At the LDA level, PtTe₂ (P-3m1) shows a mean density of states in a window of roughly ±0.2 eV centred on E_F of 0.443 states/eV per atom, a Voigt–Reuss–Hill shear modulus of 36.63 GPa, a modulus of elasticity (Hill average) of 94.02 GPa, an elastic constant C11 of 158.3 GPa, an elastic constant C12 of 58.75 GPa and an elastic constant C13 of 49.93 GPa.

According to r2SCAN, VReSe₄ (P-6m2) has a mean density of states in a window of roughly ±0.2 eV centred on E_F of 0.558 states/eV per atom, a near-E_F spin polarization of 17.36 % and a maximum site-projected spin moment of 0.912 Bohr magnetons.

At the PBE level, Zr₂Ti₂CoPt (C2/m) (under biaxial strain of +2% in the (100) plane) shows a mean density of states in a window of roughly ±0.2 eV centred on E_F of 0.912 states/eV per atom.

According to WC, InS (Fm-3m) (keeping the InSe lattice) has a mean density of states in a window of roughly ±0.2 eV centred on E_F of 0.544 states/eV per atom and a mean Fermi speed of 7.138 10⁵ m/s.

According to r2SCAN, NbPBr (P-6m2) (+1.5% biaxial strain in the (0001) plane) (remark: doubtful) has a mean density of states in a window of roughly ±0.2 eV centred on E_F of 0.386 states/eV per atom.

At the WC level, inverse perovskite La₃InN (under biaxial strain of +2.4% in the (001) plane) shows a mean density of states in a window of roughly ±0.2 eV centred on E_F of 0.530 states/eV per atom.

According to PBE, SrGaNO₂ (P4/mmm) (keeping the SrFeNO₂ lattice) has a mean density of states in a window of roughly ±0.2 eV centred on E_F of 0.898 states/eV per atom.

According to PBEsol, ZrLi (Pm-3m) has a mean density of states in a window of roughly ±0.2 eV centred on E_F of 1.017 states/eV per atom, a mean Fermi speed of 3.299 10⁵ m/s, a Voigt–Reuss–Hill shear modulus of 23.35 GPa, a modulus of elasticity (Hill average) of 62.11 GPa, an elastic constant C11 of 71.07 GPa and an elastic constant C12 of 55.86 GPa.

At the rSCAN level, PtPdSi₂ (Pmc2₁) shows a mean density of states in a window of roughly ±0.2 eV centred on E_F of 0.240 states/eV per atom.

At the PBE level, Ni3Cu2Al5 (P4/mmm) (-1.5% uniaxial strain along [110]) (remark: doubtful: the k-mesh, or the interpolation on it, may be too coarse) shows a mean density of states in a window of roughly ±0.2 eV centred on E_F of 0.275 states/eV per atom.

At the PBE level, CaLuAl₄Ge₄ (P2/m) shows a mean density of states in a window of roughly ±0.2 eV centred on E_F of 0.203 states/eV per atom.

According to LDA, HfMoCSi (R3m) has a mean density of states in a window of roughly ±0.2 eV centred on E_F of 0.365 states/eV per atom and a mean Fermi speed of 3.374 10⁵ m/s.

At the PBEsol level, SrCaVO₄ (I4mm) (under +4.5% shear between [110] and [001]) shows a mean density of states in a window of roughly ±0.2 eV centred on E_F of 0.301 states/eV per atom, a near-E_F spin polarization of 81.54 % and a maximum site-projected spin moment of 0.713 Bohr magnetons.

According to PBEsol, MoSiC₂ (P3m1) has a mean density of states in a window of roughly ±0.2 eV centred on E_F of 0.409 states/eV per atom, a Voigt–Reuss–Hill shear modulus of 82.61 GPa, a modulus of elasticity (Hill average) of 221.3 GPa, an elastic constant C11 of 342.9 GPa, an elastic constant C12 of 158.9 GPa and an elastic constant C13 of 152.2 GPa.

According to rSCAN, WVO4 (I-4m2) (at 5 GPa) has a mean density of states in a window of roughly ±0.2 eV centred on E_F of 0.315 states/eV per atom.

According to PBE, CuInO₂ (P4mm) (external pressure of 3 GPa) has a mean density of states in a window of roughly ±0.2 eV centred on E_F of 0.315 states/eV per atom and a mean Fermi speed of 5.438 10⁵ m/s.

According to PBE, SmO (Fm-3m) (external pressure of 3 GPa) has a mean density of states in a window of roughly ±0.2 eV centred on E_F of 3.307 states/eV per atom, a mean Fermi speed of 0.581 10⁵ m/s, a near-E_F spin polarization of 95.46 % and a maximum site-projected spin moment of 5.488 Bohr magnetons.

At the MS2 level, CuGaO₂ (P4mm) shows a mean density of states in a window of roughly ±0.2 eV centred on E_F of 0.333 states/eV per atom and a mean Fermi speed of 5.574 10⁵ m/s.

According to rev-vdW-DF2, ordered NbGa₀.₇₅Al₀.₂₅ (Pmmm) has a mean density of states in a window of roughly ±0.2 eV centred on E_F of 0.533 states/eV per atom.

At the PBE+D3(BJ) level, In3NPAs (P3m1) (-0.75% uniaxial strain along [0001]) shows a mean density of states in a window of roughly ±0.2 eV centred on E_F of 0.119 states/eV per atom, a strain energy of 0.428 meV atom⁻¹ and a σ (uniaxial, tension positive) of -0.827 GPa.

According to WC, PdNi₃Si₄ (Pm) (uniaxial strain ∥ [001]: -1.2%) has a mean density of states in a window of roughly ±0.2 eV centred on E_F of 0.249 states/eV per atom.

According to PBEsol, CoCuAl (F-43m) has a mean density of states in a window of roughly ±0.2 eV centred on E_F of 0.854 states/eV per atom, a mean Fermi speed of 2.992 10⁵ m/s, a maximum site-projected spin moment of 0.000 Bohr magnetons and a near-E_F spin polarization of -39.14 %.

According to WC, FeB-type LaSi has a mean density of states in a window of roughly ±0.2 eV centred on E_F of 0.902 states/eV per atom.

According to PBEsol, YScFe₄ (F-43m) (under biaxial strain of -1.5% in the (001) plane) has a mean density of states in a window of roughly ±0.2 eV centred on E_F of 0.796 states/eV per atom, a near-E_F spin polarization of 10.05 %, a maximum site-projected spin moment of 1.592 Bohr magnetons, a strain energy of 3.883 meV atom⁻¹ and a mean biaxial stress (tension positive) of -3.063 GPa.